DFT results

We ran HSEsol on the (100) face of CsLiMgS2 in I-4m2, no. 119 (4.2 Å thick layer) (remark: doubtful: it includes the strain energy of another functional's geometry) and found that its surface energy is 0.4 J/m².